Simulation summary

Within transition-state theory with Eckart tunneling on r2SCAN-D4//ωB97X-D3(BJ), the gas-phase oxidative addition Rh(C2H4)Cp + SiHCl3 → RhH(SiCl3)(C2H4)Cp (remark: the same calculation in ωB97M-V missed its lab check on rates; overstated, as the saddle lies below the reactants; may be far slower at low pressure) is found to have a log₁₀ of the rate coefficient in cm³ molecule⁻¹ s⁻¹ at 100 °C in the high-pressure limit of -11.6, a log₁₀ of the rate coefficient in cm³ molecule⁻¹ s⁻¹ at 200 °C in the high-pressure limit of -12.4, a log₁₀ of the rate coefficient in cm³ molecule⁻¹ s⁻¹ at 300 °C in the high-pressure limit of -12.9 and a log₁₀ of the rate coefficient in cm³ molecule⁻¹ s⁻¹ at 400 °C in the high-pressure limit of -13.3.
Within transition-state theory with Eckart tunneling on PW6B95-D3(BJ)//ωB97X-D3(BJ), the gas-phase abstraction Ru(cymene)(tmm) + CH3 → Ru(cyclo[C(CH(CH2)(CH3))CHCHC(CH3)CHCH])(tmm) + CH4 (cymene: p-cymene, tmm: trimethylenemethane) (remark: not checked against measurements) is found to have a log₁₀ of the rate coefficient in cm³ molecule⁻¹ s⁻¹ at 100 °C in the high-pressure limit of -18.7, a log₁₀ of the rate coefficient in cm³ molecule⁻¹ s⁻¹ at 200 °C in the high-pressure limit of -17.7, a log₁₀ of the rate coefficient in cm³ molecule⁻¹ s⁻¹ at 300 °C in the high-pressure limit of -17.0 and a log₁₀ of the rate coefficient in cm³ molecule⁻¹ s⁻¹ at 400 °C in the high-pressure limit of -16.5.
the bimolecular oxidative-addition reaction between Pt(CH3)2(CO)2(g) and HBr(g) producing PtH(CH3)2Br(CO)2(g) was studied in transition-state theory with Eckart tunneling on CCSD(T)//ωB97X-D3(BJ) (remark: the same calculation in ωB97M-V missed its lab check on rates; may be far slower at low pressure; its basis overbinds saddles with such heavy atoms, so the barrier is probably too low), where its log₁₀ of the rate coefficient in cm³ molecule⁻¹ s⁻¹ at 100 °C in the high-pressure limit equals -27.8, its log₁₀ of the rate coefficient in cm³ molecule⁻¹ s⁻¹ at 200 °C in the high-pressure limit equals -24.7, its log₁₀ of the rate coefficient in cm³ molecule⁻¹ s⁻¹ at 300 °C in the high-pressure limit equals -22.7 and its log₁₀ of the rate coefficient in cm³ molecule⁻¹ s⁻¹ at 400 °C in the high-pressure limit equals -21.2.
the gas-phase oxidative addition Pt(CH3)2(COD) + PH3 → PtH(CH3)2(PH2)(COD) (cod: 1,5-cyclooctadiene) was studied in transition-state theory with Eckart tunneling on PW6B95-D3(BJ)//ωB97X-D3(BJ) (remark: the same calculation in ωB97M-V missed its lab check on rates; may be far slower at low pressure), where its log₁₀ of the rate coefficient in cm³ molecule⁻¹ s⁻¹ at 100 °C in the high-pressure limit equals -27.9, its log₁₀ of the rate coefficient in cm³ molecule⁻¹ s⁻¹ at 200 °C in the high-pressure limit equals -25.0, its log₁₀ of the rate coefficient in cm³ molecule⁻¹ s⁻¹ at 300 °C in the high-pressure limit equals -23.1 and its log₁₀ of the rate coefficient in cm³ molecule⁻¹ s⁻¹ at 400 °C in the high-pressure limit equals -21.8.
the homogeneous gas-phase protolytic reaction between WClF5 and HCl producing WCl2F4 and HF was studied in transition-state theory with Eckart tunneling on r2SCAN-D4//ωB97X-D3(BJ) (remark: the same calculation in ωB97M-V missed its lab check on rates), where its log₁₀ of the rate coefficient in cm³ molecule⁻¹ s⁻¹ at 100 °C in the high-pressure limit equals -26.3, its log₁₀ of the rate coefficient in cm³ molecule⁻¹ s⁻¹ at 200 °C in the high-pressure limit equals -23.5, its log₁₀ of the rate coefficient in cm³ molecule⁻¹ s⁻¹ at 300 °C in the high-pressure limit equals -21.7 and its log₁₀ of the rate coefficient in cm³ molecule⁻¹ s⁻¹ at 400 °C in the high-pressure limit equals -20.3.
the gas-phase reaction Ru(EtCp)(dmpd) + Si(NH2)4 → Ru(EtCp)(NH2) + Si(NH2)3(CH(C(CH2)(CH3))2) (second reactant: a molecular model of an amino group; surface modeled: silicon nitride; dmpd: 2,4-dimethylpentadienyl) was studied in transition-state theory with Eckart tunneling on ωB97M-V//ωB97X-D3(BJ) (remark: not checked against measurements; another of the model's groups binds in the highest saddle, which may lie too low), where its log₁₀ of the rate coefficient in cm³ molecule⁻¹ s⁻¹ at 100 °C in the high-pressure limit equals -47.2, its log₁₀ of the rate coefficient in cm³ molecule⁻¹ s⁻¹ at 200 °C in the high-pressure limit equals -39.6, its log₁₀ of the rate coefficient in cm³ molecule⁻¹ s⁻¹ at 300 °C in the high-pressure limit equals -35.5 and its log₁₀ of the rate coefficient in cm³ molecule⁻¹ s⁻¹ at 400 °C in the high-pressure limit equals -32.7.
Within transition-state theory with Eckart tunneling on PBE0-D3(BJ)//ωB97X-D3(BJ), the metathesis reaction SiH2I2 + BCl3 → SiHClI2 + BHCl2 in the gas phase (remark: not checked against measurements) is found to have a log₁₀ of the rate coefficient in cm³ molecule⁻¹ s⁻¹ at 100 °C in the high-pressure limit of -25.9, a log₁₀ of the rate coefficient in cm³ molecule⁻¹ s⁻¹ at 200 °C in the high-pressure limit of -23.6, a log₁₀ of the rate coefficient in cm³ molecule⁻¹ s⁻¹ at 300 °C in the high-pressure limit of -22.1 and a log₁₀ of the rate coefficient in cm³ molecule⁻¹ s⁻¹ at 400 °C in the high-pressure limit of -21.0.
Within transition-state theory with Eckart tunneling on r2SCAN-D4//ωB97X-D3(BJ), the gas-phase abstraction Ir(acac)(cod) + CH3 → Ir(CH3C(O)CHC(CH2)O)(cod) + CH4 (acac: acetylacetonate, cod: 1,5-cyclooctadiene) (remark: not checked against measurements) is found to have a log₁₀ of the rate coefficient in cm³ molecule⁻¹ s⁻¹ at 100 °C in the high-pressure limit of -15.3, a log₁₀ of the rate coefficient in cm³ molecule⁻¹ s⁻¹ at 200 °C in the high-pressure limit of -14.9, a log₁₀ of the rate coefficient in cm³ molecule⁻¹ s⁻¹ at 300 °C in the high-pressure limit of -14.5 and a log₁₀ of the rate coefficient in cm³ molecule⁻¹ s⁻¹ at 400 °C in the high-pressure limit of -14.2.
Within transition-state theory with Eckart tunneling on PW6B95-D3(BJ)//ωB97X-D3(BJ), the bimolecular oxidative-addition reaction between RhCl(CO)(g) and PH3(g) producing RhH(PH2)Cl(CO)(g) (remark: the same calculation in ωB97M-V missed its lab check on rates; in ωB97M-V at 300 °C it's limited by collisions, so only an upper bound; needs a change of spin, so may be far slower; another path, which needs no crossing of spins, may set the rate; overstated, as the saddle lies below the reactants; may be far slower at low pressure) is found to have a common logarithm of the limiting high-pressure second-order rate constant in cm³/(molecule·s) at 100 °C via the singlet pathway of -9.4, a common logarithm of the limiting high-pressure second-order rate constant in cm³/(molecule·s) at 200 °C via the singlet pathway of -9.3, a common logarithm of the limiting high-pressure second-order rate constant in cm³/(molecule·s) at 300 °C via the singlet pathway of -9.3 and a common logarithm of the limiting high-pressure second-order rate constant in cm³/(molecule·s) at 400 °C via the singlet pathway of -9.3.
the homogeneous gas-phase protolytic reaction between MoBr4 and HCOOH producing Mo(HCOO)Br3 and HBr was studied in transition-state theory with Eckart tunneling on PBE0-D3(BJ)//ωB97X-D3(BJ) (remark: the same calculation in ωB97M-V missed its lab check on rates), where its log₁₀ of the rate coefficient in cm³ molecule⁻¹ s⁻¹ at 100 °C in the high-pressure limit equals -19.6, its log₁₀ of the rate coefficient in cm³ molecule⁻¹ s⁻¹ at 200 °C in the high-pressure limit equals -18.3, its log₁₀ of the rate coefficient in cm³ molecule⁻¹ s⁻¹ at 300 °C in the high-pressure limit equals -17.4 and its log₁₀ of the rate coefficient in cm³ molecule⁻¹ s⁻¹ at 400 °C in the high-pressure limit equals -16.7.
Within transition-state theory with Eckart tunneling on PBE0-D3(BJ)//ωB97X-D3(BJ), the gas-phase protolysis Ni(EtCp)2 + N2H4 → Ni(NH2NH)(EtCp) + EtCpH (EtCpH: 1-ethylcyclopentadiene) (remark: the same calculation in ωB97M-V missed its lab check on rates; needs a change of spin, so may be far slower) is found to have a log10(k∞/cm³ molecule⁻¹ s⁻¹) at 100 °C on the triplet surface of -30.9, a log10(k∞/cm³ molecule⁻¹ s⁻¹) at 200 °C on the triplet surface of -27.5, a log10(k∞/cm³ molecule⁻¹ s⁻¹) at 300 °C on the triplet surface of -25.2 and a log10(k∞/cm³ molecule⁻¹ s⁻¹) at 400 °C on the triplet surface of -23.6.
Within transition-state theory with Eckart tunneling on ωB97M-V//ωB97X-D3(BJ), the metathesis reaction NbI5 + Al(C2H5)3 → Nb(C2H5)I4 + Al(C2H5)2I in the gas phase (remark: not checked against measurements; one step's saddle wasn't found in DFT; overstated, as the saddle lies below the reactants) is found to have a log₁₀ of the rate coefficient in cm³ molecule⁻¹ s⁻¹ at 100 °C in the high-pressure limit of -13.0, a log₁₀ of the rate coefficient in cm³ molecule⁻¹ s⁻¹ at 200 °C in the high-pressure limit of -13.8, a log₁₀ of the rate coefficient in cm³ molecule⁻¹ s⁻¹ at 300 °C in the high-pressure limit of -14.2 and a log₁₀ of the rate coefficient in cm³ molecule⁻¹ s⁻¹ at 400 °C in the high-pressure limit of -14.5.
Within transition-state theory with Eckart tunneling on r2SCAN-D4//ωB97X-D3(BJ), the homogeneous gas-phase protolytic reaction between IrCl3 and HCOOH producing Ir(HCOO)Cl2 and HCl (remark: the same calculation in ωB97M-V missed its lab check on rates; overstated, as the saddle lies below the reactants; strong spin-orbit coupling is left out) is found to have a log₁₀ of the rate coefficient in cm³ molecule⁻¹ s⁻¹ at 100 °C in the high-pressure limit of -13.5, a log₁₀ of the rate coefficient in cm³ molecule⁻¹ s⁻¹ at 200 °C in the high-pressure limit of -13.7, a log₁₀ of the rate coefficient in cm³ molecule⁻¹ s⁻¹ at 300 °C in the high-pressure limit of -13.8 and a log₁₀ of the rate coefficient in cm³ molecule⁻¹ s⁻¹ at 400 °C in the high-pressure limit of -13.9.
Within transition-state theory with Eckart tunneling on PW6B95-D3(BJ)//ωB97X-D3(BJ), the gas-phase ligand redistribution reaction SiH2(CH2CH3)(N(CH3)2) + Zn(C2H5)2 → SiH(CH2CH3)2(N(CH3)2) + ZnH(C2H5) (remark: not checked against measurements) is found to have a log₁₀ of the rate coefficient in cm³ molecule⁻¹ s⁻¹ at 100 °C in the high-pressure limit of -27.7, a log₁₀ of the rate coefficient in cm³ molecule⁻¹ s⁻¹ at 200 °C in the high-pressure limit of -25.4, a log₁₀ of the rate coefficient in cm³ molecule⁻¹ s⁻¹ at 300 °C in the high-pressure limit of -23.9 and a log₁₀ of the rate coefficient in cm³ molecule⁻¹ s⁻¹ at 400 °C in the high-pressure limit of -22.8.
the homogeneous gas-phase protolytic reaction between MoO2(OH)Br and H2O producing MoO2(OH)2 and HBr was studied in transition-state theory with Eckart tunneling on ωB97M-V//ωB97X-D3(BJ) (remark: this method missed its lab check on rates), where its log₁₀ of the rate coefficient in cm³ molecule⁻¹ s⁻¹ at 100 °C in the high-pressure limit equals -20.3, its log₁₀ of the rate coefficient in cm³ molecule⁻¹ s⁻¹ at 200 °C in the high-pressure limit equals -18.9, its log₁₀ of the rate coefficient in cm³ molecule⁻¹ s⁻¹ at 300 °C in the high-pressure limit equals -18.0 and its log₁₀ of the rate coefficient in cm³ molecule⁻¹ s⁻¹ at 400 °C in the high-pressure limit equals -17.3.
the gas-phase abstraction Sc(Me-amd)Cp2 + CH3 → Sc(CH3NC(CH3)NCH2)Cp2 + CH4 (Me-amd: N,N'-dimethylacetamidinate) was studied in transition-state theory with Eckart tunneling on PBE0-D3(BJ)//ωB97X-D3(BJ) (remark: not checked against measurements), where its log₁₀ of the rate coefficient in cm³ molecule⁻¹ s⁻¹ at 100 °C in the high-pressure limit equals -15.6, its log₁₀ of the rate coefficient in cm³ molecule⁻¹ s⁻¹ at 200 °C in the high-pressure limit equals -15.3, its log₁₀ of the rate coefficient in cm³ molecule⁻¹ s⁻¹ at 300 °C in the high-pressure limit equals -15.1 and its log₁₀ of the rate coefficient in cm³ molecule⁻¹ s⁻¹ at 400 °C in the high-pressure limit equals -14.9.